reaction of adsorbed Al(CH3) with adsorbed H to form adsorbed Al and adsorbed CH4 on Ru(0001) by harmonic transition-state theory on optB88-vdW//rev-vdW-DF2 (remark: the same calculation in rev-vdW-DF2 missed its lab check on barriers) → log10 of the forward reaction rate per site in s⁻¹ at unit coverages and 200 °C -6.1, log10 of the forward reaction rate per site in s⁻¹ at unit coverages and 300 °C -2.8, log10 of the forward reaction rate per site in s⁻¹ at unit coverages and 400 °C -0.5, log10 of the reverse rate constant in s⁻¹ at 300 °C, per site at unit coverages 2.0